Compound & Symmetry & Case & expt. & Functional & Result \\
\hline
Pd & - & - & plasma energy 5.5 eV & DFT (r2SCAN) & electronic density of states near the Fermi level (within about 0.2 eV) 2.146 states/eV per atom; ⟨vF⟩ 2.938 10⁵ m/s; direction-averaged ωp 7.285 eV; (ρλ)_avg over directions 4.490 10⁻¹⁶ Ω m² \\
monoclinic ordered Ge₀.₆₂₅Si₀.₃₇₅ & Cm & -1% biaxial strain in the (010) plane & - & Tersoff (force field) & lowest zone-center optical phonon frequency (negative if imaginary) 119.7 cm^-1 \\